Simulation summary

a-InZnO (In:Zn = 1:1), Zn atom (bonded to 4 O; 3.96 Å from the defect) at an O vacancy (charge 0; the missing O was bonded to 2 In and 1 Zn; nearest metals In at 1.7 Å, Zn at 2.0 Å, In at 2.2 Å, In at 3.1 Å and Zn at 3.8 Å) / DFT-r2SCAN (remark: such values missed their lab check; a learned potential made the glass) / quadrupole coupling C_Q of ⁶⁷Zn -13.8 MHz / field-gradient asymmetry η 0.80